formula	space group	case	functional	result	experiment
Ti2WCo6Ni3	R3m	-	PBEsol	density of states N(E) averaged over approximately EF ± 0.4 eV 0.977 states/eV per atom; isotropic shear modulus μ (Hill approximation) 127.1 GPa; VRH Young's modulus 326.7 GPa; elastic tensor component C11 434.8 GPa; elastic tensor component C12 174.6 GPa; elastic tensor component C13 146.2 GPa	-
TiMo3Se2Te6	P3m1, #156	-	vdW-DF2	density of states N(E) averaged over approximately EF ± 0.4 eV 0.298 states/eV per atom	-
L10 RhMn	-	-	LDA	density of states N(E) averaged over approximately EF ± 0.4 eV 1.139 states/eV per atom; maximum site-projected spin moment 1.669 μ_B	ordered moment = 2.3 μB (tetragonal CuAu (L1_0) type, for Mn, 77 K, neutron diffraction)
W5CoRu5Pt	Imm2, #44	at the lattice parameters of Nb5CoRu5Pt	HSE06	density of states N(E) averaged over approximately EF ± 0.4 eV 0.558 states/eV per atom; spin polarisation in the vicinity of the Fermi level 10.83 %; maximum site-projected spin moment 2.145 μ_B	-
W5Mo7	P2/m	+2% biaxial strain in the (001) plane	PBEsol	density of states N(E) averaged over approximately EF ± 0.4 eV 0.566 states/eV per atom; strain energy 17.99 meV atom⁻¹; direction-averaged in-plane stress σip (positive for tension) 9.553 GPa	-
Sn2WMoSe8	P3m1	on the lattice of Sn2WMoS8	r2SCAN+rVV10	density of states N(E) averaged over approximately EF ± 0.4 eV 0.236 states/eV per atom	-
TaW3Se8	Imm2, #44	+0.5% strain applied along the [100] axis	LDA	density of states N(E) averaged over approximately EF ± 0.4 eV 0.282 states/eV per atom	-
Zr3W3C5	Cm	+1% biaxial strain in the (001) plane	PBEsol	density of states N(E) averaged over approximately EF ± 0.4 eV 0.372 states/eV per atom; strain energy 3.174 meV atom⁻¹; direction-averaged in-plane stress σip (positive for tension) 4.503 GPa	-
NaCa3Ta2O9	P-3m1, #164	-	r²SCAN	density of states N(E) averaged over approximately EF ± 0.4 eV 0.514 states/eV per atom	-
hafnium diarsenide	Pnma, #62	-	r²SCAN	density of states N(E) averaged over approximately EF ± 0.4 eV 0.125 states/eV per atom	-
In8O8Te3S	P4/mmm, #123	at the lattice parameters of Bi8O8Te3S	PBEsol	density of states N(E) averaged over approximately EF ± 0.4 eV 0.275 states/eV per atom	-
WMo2SnSe8	P3m1, #156	-	HSE06+D3(BJ)	density of states N(E) averaged over approximately EF ± 0.4 eV 0.145 states/eV per atom	-